Calculations on Bi2Ba5OSe (P4/mmm, no. 123) with PBEsol+D3(BJ) (remark: doubtful: it includes the strain energy of another functional's geometry) yield a formation energy of -1.57 eV per atom.